Computed values

## C15 Cr2Ta, rhenium incorporated on the tantalum sublattice, site fraction 1/8
hybrid DFT (HSE06) results
DOS near EF (about ±0.4 eV): 0.727 states/eV per atom

## MoV3W3 [P-1]
HISS results
DOS near EF (about ±0.4 eV): 0.603 states/eV per atom

## Ga3AlP2Sb2 [R3m]
DFT-PBEsol results
DOS near EF (about ±0.4 eV): 0.063 states/eV per atom

## TaPd [P4/nmm]
SG4 results
DOS near EF (about ±0.4 eV): 0.588 states/eV per atom

## A15 trichromium silicide
WC results
DOS near EF (about ±0.4 eV): 0.675 states/eV per atom

## Ca5Mg4Y [P4/mmm], neutral antisite calcium on the magnesium sublattice (site 1 of 2), 40-atom simulation cell
DFT-PBEsol results
DOS near EF (about ±0.4 eV): 1.098 states/eV per atom

## Fe4Ni5Pt3 [Amm2], neutral antisite iron on the platinum sublattice (next to 6 Fe and 6 Ni), 24-atom simulation cell
DFT-PBEsol results
remark: doubtful: it relaxed to a cell whose proportions differ from the given one's by over 8%
DOS near EF (about ±0.4 eV): 1.022 states/eV per atom
spin polarisation near the Fermi level: -44.73 %
total spin moment per cell: 33.26 μ_B
maximum spin magnetic moment on a single atom: 2.901 μ_B

## Mo3N5Nb2 [P-6m2], neutral molybdenum monovacancy (site 1 of 2), 40-atom simulation cell
DFT (r2SCAN) results
DOS near EF (about ±0.4 eV): 0.364 states/eV per atom

## Ga2InLa4 [R-3m], silicon incorporated on the indium sublattice, site fraction 1/4
r2SCAN+SOC results
DOS near EF (about ±0.4 eV): 0.880 states/eV per atom

## FeGe3Mn4 [P-31m], neutral native manganese interstitial, 32-atom simulation cell
HSE03 results
DOS near EF (about ±0.4 eV): 0.400 states/eV per atom
spin polarisation near the Fermi level: -36.71 %
total spin moment per cell: 67.28 μ_B
maximum spin magnetic moment on a single atom: 3.805 μ_B

## CsCl-type RuSi [Pm-3m]
BEEF-vdW results
DOS near EF (about ±0.4 eV): 0.154 states/eV per atom

## S7SeTaW3 [Cm], antimony incorporated on the sulfur sublattice (site 2 of 7), site fraction 1/14
HSE06+D3(BJ) results
DOS near EF (about ±0.4 eV): 0.287 states/eV per atom

## A15 Nb3Si [Pm-3n], tin incorporated on the silicon sublattice, site fraction 1/8
OFR2 results
DOS near EF (about ±0.4 eV): 1.052 states/eV per atom

## NTiV [P3m1], neutral nitrogen monovacancy, 27-atom simulation cell
BEEF-vdW results
DOS near EF (about ±0.4 eV): 0.672 states/eV per atom

## Co3Fe5Pt8 [Pm], neutral antisite cobalt on the iron sublattice (site 4 of 5), 32-atom simulation cell
HSEsol results
DOS near EF (about ±0.4 eV): 0.320 states/eV per atom
spin polarisation near the Fermi level: -30.93 %
total spin moment per cell: 50.74 μ_B
maximum spin magnetic moment on a single atom: 3.565 μ_B

## cubic perovskite BaNbO3, molybdenum incorporated on the niobium sublattice, site fraction 1/8
mBEEF results
DOS near EF (about ±0.4 eV): 0.209 states/eV per atom
maximum spin magnetic moment on a single atom: 1.926 μ_B

## ordered NbAs0.25P0.75 [Cm], tellurium incorporated on the arsenic sublattice (site 1 of 2), site fraction 1/4
r2SCAN+SOC results
remark: doubtful: the average over energy may be far from the value at the Fermi level itself, and can even change the other way
DOS near EF (about ±0.4 eV): 0.274 states/eV per atom

## Al4Au3SnY2 [P-4m2], neutral antisite aluminum on the yttrium sublattice, 40-atom simulation cell
DFT-PBEsol results
DOS near EF (about ±0.4 eV): 0.334 states/eV per atom

## Au2In3Sb [P-4m2]
DFT-PBEsol results
DOS near EF (about ±0.4 eV): 0.354 states/eV per atom
Hill shear modulus: 16.68 GPa
VRH Young's modulus: 46.57 GPa
elastic modulus C11: 95.34 GPa
elastic modulus C12: 69.21 GPa
elastic modulus C13: 60.33 GPa

## Mg4La5Al [P4/mmm], neutral Mg-on-Al antisite, 40-atom cell
DFT-PBEsol results
DOS near EF (about ±0.4 eV): 0.958 states/eV per atom

## As3La8PSe4 [R-3m], neutral hydrogen interstitial, 32-atom simulation cell
DFT (r2SCAN) results
DOS near EF (about ±0.4 eV): 0.384 states/eV per atom

## Nb3S8W [Cm]
r2SCAN-L results
DOS near EF (about ±0.4 eV): 0.564 states/eV per atom

## As4Bi3Pt4Sb [R3]
DFT-PBEsol results
DOS near EF (about ±0.4 eV): 0.227 states/eV per atom
E_mix (ref. PtSbAs and PtBiAs, both P213): 5.221 meV/atom

## Ge7Ti10 [P-31m], vanadium incorporated on the titanium sublattice (site 2 of 3), site fraction 1/20
DFT (r2SCAN) results
DOS near EF (about ±0.4 eV): 0.661 states/eV per atom

## ErGaPd [Pnma]
hybrid DFT (HSE06) results
DOS near EF (about ±0.4 eV): 0.421 states/eV per atom
spin polarisation near the Fermi level: 4.79 %
maximum spin magnetic moment on a single atom: 3.028 μ_B

## triniobium octabromide, sheet
MGGAC results
DOS near EF (about ±0.4 eV): 0.256 states/eV per atom

## ordered Sc4Al0.5In0.5BiN2 [Imm2]
DFT-PBEsol results
DOS near EF (about ±0.4 eV): 0.485 states/eV per atom
E_mix (ref. Sc4InBiN2 and Sc4AlBiN2, both P-6m2): 0.730 meV/atom

## La2NiN2 [I4/mmm], O substituting for N, 1 in 10
HSEsol results
remark: doubtful: the average over energy may be far from the value at the Fermi level itself, and can even change the other way
DOS near EF (about ±0.4 eV): 0.119 states/eV per atom

## Zr2TiVS8 [P2/m]
SOGGA results
DOS near EF (about ±0.4 eV): 0.348 states/eV per atom
spin polarisation near the Fermi level: 63.99 %
maximum spin magnetic moment on a single atom: 1.056 μ_B

## A15 triniobium aluminide, titanium incorporated on the niobium sublattice, site fraction 1/24
DFT-PBEsol results
DOS near EF (about ±0.4 eV): 1.254 states/eV per atom

## CaPtPdGa2 [P4/nmm], neutral Ga vacancy (5-fold site), 30-atom cell
DFT-PBEsol results
DOS near EF (about ±0.4 eV): 0.428 states/eV per atom

## GeNi4Sb3Y2 [C222], palladium incorporated on the nickel sublattice (site 2 of 3), site fraction 1/12
DFT-PBEsol results
DOS near EF (about ±0.4 eV): 0.451 states/eV per atom